crystal & theory & work of separation [J/m²] & shortest distance across [Å] & interface dipole [eV] \\
\hline
Fm-3m PbSe(111) on P-3m1 La2O3(0001) & r²SCAN+rVV10 & 0.298 & 2.46 & 0.402 \\